{"compound": "Ta₂ZnC", "space_group": "No. 160", "method": "r²SCAN", "density [g/cm^3]": 12.80, "nearest-neighbor distance averaged over all atoms [Å]": 2.332, "a [Å]": 3.089, "c [Å]": 20.68, "mean distance d_avg of the 12 nearest atoms from the Zn site [Å]": 2.967}
{"compound": "ordered AgGaTe₀.₅Se₁.₅", "space_group": "No. 5", "method": "HSE", "density [g/cm^3]": 5.636, "nearest-neighbor distance averaged over all atoms [Å]": 2.512, "a [Å]": 12.77, "cell length b [Å]": 6.067, "c [Å]": 6.179, "angle between the a and c axes of the conventional cell [degrees]": 117.6}
{"compound": "Au₂AgPdIn₂", "space_group": "No. 5", "method": "GGA-PBEsol", "density [g/cm^3]": 13.09, "mean distance d_avg of the 12 nearest atoms from the Pd site [Å]": 2.921}
{"compound": "ordered SnTe₀.₅S₁.₅", "space_group": "No. 166", "method": "HSE", "density [g/cm^3]": 4.880, "nearest-neighbor distance averaged over all atoms [Å]": 2.634, "a [Å]": 7.787, "c [Å]": 17.93, "average distance d_avg from Te to the 3 nearest atoms [Å]": 2.882}
{"compound": "Al4InP4Sb", "space_group": "I-4", "method": "HSE", "density [g/cm^3]": 3.382, "nearest-neighbor distance averaged over all atoms [Å]": 2.418, "a [Å]": 8.983, "c [Å]": 5.701, "average distance d_avg from In to the 4 nearest atoms [Å]": 2.563, "average distance d_avg from Al to the 4 nearest atoms [Å]": 2.443}
{"compound": "Fe₂Al", "space_group": "No. 140", "method": "r²SCAN", "density [g/cm^3]": 5.898, "nearest-neighbor distance averaged over all atoms [Å]": 2.389, "a [Å]": 5.613, "c [Å]": 4.956, "mean distance d_avg of the 10 nearest atoms from the Al site [Å]": 2.477}
{"compound": "TaMoCo₂", "space_group": "No. 47", "method": "r²SCAN", "density [g/cm^3]": 12.38, "nearest-neighbor distance averaged over all atoms [Å]": 2.619, "a [Å]": 2.706, "cell length b [Å]": 3.645, "c [Å]": 5.370, "mean distance d_avg of the 12 nearest atoms from the Co site [Å]": 2.656}
{"compound": "Be4Zn2S3Se3", "space_group": "P3m1", "method": "r²SCAN", "density [g/cm^3]": 3.937, "nearest-neighbor distance averaged over all atoms [Å]": 2.200, "a [Å]": 3.660, "c [Å]": 18.18, "mean distance d_avg of the 4 nearest atoms from the Be site [Å]": 2.213}
{"compound": "SrAlGaGe₂", "space_group": "No. 119", "method": "GGA-PBEsol", "density [g/cm^3]": 5.090, "nearest-neighbor distance averaged over all atoms [Å]": 2.762, "a [Å]": 4.225, "c [Å]": 12.04, "mean distance d_avg of the 8 nearest atoms from the Al site [Å]": 2.804}
{"compound": "Nb₂WAl", "space_group": "No. 225", "method": "r²SCAN", "density [g/cm^3]": 9.761, "nearest-neighbor distance averaged over all atoms [Å]": 2.798, "a [Å]": 6.463, "mean distance d_avg of the 8 nearest atoms from the Nb site [Å]": 2.798}
{"compound": "zinc-blende AlP", "space_group": "No. 216", "system": "+1% biaxial strain in the (110) plane", "method": "r²SCAN", "density [g/cm^3]": 2.316, "nearest-neighbor distance averaged over all atoms [Å]": 2.375, "distance from aluminum to the closest atom in its first coordination shell [Å]": 2.375, "first-shell Al bond distance (max.) [Å]": 2.386, "lattice strain Δd/d0 of the (110) planes [%]": -0.575, "experimental value": "unstrained AlP (cubic, F-43m): density = 2.4 g/cm³ (300 K)"}
{"compound": "Ag₂ZnCl₄", "space_group": "No. 121", "method": "GGA-PBEsol", "density [g/cm^3]": 3.782, "nearest-neighbor distance averaged over all atoms [Å]": 2.345, "a [Å]": 5.968, "c [Å]": 10.43, "mean distance d_avg of the 4 nearest atoms from the Ag site [Å]": 2.545}
{"compound": "Co2SnSi2", "space_group": "P-3m1", "method": "r²SCAN", "density [g/cm^3]": 7.045, "nearest-neighbor distance averaged over all atoms [Å]": 2.273, "a [Å]": 4.180, "c [Å]": 4.559, "mean distance d_avg of the 6 nearest atoms from the Sn site [Å]": 2.519}
{"compound": "Ti₃ReCo₂", "space_group": "No. 123", "method": "r²SCAN", "density [g/cm^3]": 9.068, "nearest-neighbor distance averaged over all atoms [Å]": 2.597, "a [Å]": 3.043, "c [Å]": 8.853, "mean distance d_avg of the 14 nearest atoms from the Co site [Å]": 2.769}
{"compound": "ordered Y₃ZnAl₀.₅In₁.₅", "space_group": "No. 107", "method": "r²SCAN", "density [g/cm^3]": 5.807, "nearest-neighbor distance averaged over all atoms [Å]": 3.146, "a [Å]": 5.117, "c [Å]": 22.62, "average distance d_avg from Al to the 8 nearest atoms [Å]": 3.198, "average distance d_avg from In to the 8 nearest atoms [Å]": 3.236}
{"compound": "Sr₃As₂P", "space_group": "No. 189", "method": "r²SCAN", "density [g/cm^3]": 4.084, "nearest-neighbor distance averaged over all atoms [Å]": 2.792, "a [Å]": 8.218, "c [Å]": 6.169, "average distance d_avg from Sr to the 6 nearest atoms [Å]": 3.166}
{"compound": "BaCaPt2O6", "space_group": "Amm2", "method": "HSE", "density [g/cm^3]": 8.833, "nearest-neighbor distance averaged over all atoms [Å]": 2.109, "a [Å]": 7.582, "cell length b [Å]": 3.185, "c [Å]": 10.33, "average distance d_avg from Ca to the 8 nearest atoms [Å]": 2.493}
{"compound": "CaAu2F8", "space_group": "C2/m", "method": "r2SCAN+rVV10", "density [g/cm^3]": 5.837, "nearest-neighbor distance averaged over all atoms [Å]": 1.957, "a [Å]": 9.596, "cell length b [Å]": 6.643, "c [Å]": 5.335, "angle between the a and c axes of the conventional cell [degrees]": 101.4}
{"compound": "CsCd₄Bi₃", "space_group": "No. 123", "method": "r²SCAN", "density [g/cm^3]": 7.306, "nearest-neighbor distance averaged over all atoms [Å]": 3.120, "a [Å]": 4.846, "c [Å]": 11.70, "mean distance d_avg of the 9 nearest atoms from the Cd site [Å]": 3.299}
{"compound": "Ca₂TaNO₃", "space_group": "No. 63", "method": "HSE", "density [g/cm^3]": 5.635, "nearest-neighbor distance averaged over all atoms [Å]": 2.064, "a [Å]": 11.57, "cell length b [Å]": 5.792, "c [Å]": 5.686, "mean distance d_avg of the 8 nearest atoms from the Ca site [Å]": 2.608}
{"compound": "ZrAuGa", "space_group": "P63/mmc", "method": "r²SCAN", "density [g/cm^3]": 10.90, "nearest-neighbor distance averaged over all atoms [Å]": 2.723, "a [Å]": 4.457, "c [Å]": 6.336, "shortest interatomic distance involving Au [Å]": 2.573}
{"compound": "ZrTiZn", "space_group": "No. 123", "method": "r²SCAN", "density [g/cm^3]": 6.207, "nearest-neighbor distance averaged over all atoms [Å]": 2.837, "a [Å]": 3.165, "c [Å]": 10.92, "mean first-shell distance at the Zn site [Å]": 2.903}
{"compound": "BaCd₂F₆", "space_group": "No. 71", "method": "r²SCAN", "density [g/cm^3]": 5.819, "nearest-neighbor distance averaged over all atoms [Å]": 2.369, "a [Å]": 4.045, "cell length b [Å]": 5.734, "c [Å]": 11.71, "mean distance d_avg of the 8 nearest atoms from the Cd site [Å]": 2.384}
{"compound": "Mg3ZnO4", "space_group": "P4/mmm", "method": "r²SCAN", "density [g/cm^3]": 4.476, "nearest-neighbor distance averaged over all atoms [Å]": 2.098, "a [Å]": 2.984, "c [Å]": 8.430, "shortest interatomic distance involving Zn [Å]": 2.110}
{"compound": "ordered InP₀.₅As₀.₂₅Sb₀.₂₅", "space_group": "No. 156", "method": "r²SCAN", "density [g/cm^3]": 5.197, "nearest-neighbor distance averaged over all atoms [Å]": 2.609, "a [Å]": 4.313, "c [Å]": 14.23, "mean distance d_avg of the 4 nearest atoms from the In site [Å]": 2.653}
{"compound": "Ga₂SSe₂", "space_group": "No. 109", "method": "r²SCAN", "density [g/cm^3]": 3.957, "nearest-neighbor distance averaged over all atoms [Å]": 2.306, "a [Å]": 7.006, "c [Å]": 11.27, "average distance d_avg from Ga to the 4 nearest atoms [Å]": 2.398}
{"compound": "TiPt₂O₆", "space_group": "No. 162", "method": "r²SCAN", "density [g/cm^3]": 9.294, "nearest-neighbor distance averaged over all atoms [Å]": 1.999, "a [Å]": 5.133, "c [Å]": 4.181, "mean distance d_avg of the 6 nearest atoms from the Ti site [Å]": 1.996}
{"compound": "NbCuAl", "space_group": "No. 129", "method": "r²SCAN", "density [g/cm^3]": 6.623, "nearest-neighbor distance averaged over all atoms [Å]": 2.633, "a [Å]": 3.287, "c [Å]": 8.513, "mean distance d_avg of the 14 nearest atoms from the Nb site [Å]": 2.947}
{"compound": "MgZnSi", "space_group": "No. 189", "method": "r²SCAN", "density [g/cm^3]": 3.933, "nearest-neighbor distance averaged over all atoms [Å]": 2.562, "a [Å]": 6.719, "c [Å]": 3.815, "mean distance d_avg of the 12 nearest atoms from the Si site [Å]": 2.878}
{"compound": "TiVW", "space_group": "No. 107", "method": "r²SCAN", "density [g/cm^3]": 10.23, "nearest-neighbor distance averaged over all atoms [Å]": 2.645, "a [Å]": 3.128, "c [Å]": 9.370, "mean distance d_avg of the 8 nearest atoms from the Ti site [Å]": 2.773}
{"compound": "Cu₂InSbO₆", "space_group": "No. 146", "method": "r²SCAN", "density [g/cm^3]": 6.831, "nearest-neighbor distance averaged over all atoms [Å]": 2.018, "a [Å]": 5.233, "c [Å]": 14.14, "mean distance d_avg of the 6 nearest atoms from the Cu site [Å]": 2.097}
{"compound": "MgNb2Ni3", "space_group": "P4/mmm", "method": "r²SCAN", "density [g/cm^3]": 7.693, "nearest-neighbor distance averaged over all atoms [Å]": 2.659, "a [Å]": 2.765, "c [Å]": 10.90, "mean distance d_avg of the 12 nearest atoms from the Ni site [Å]": 2.701}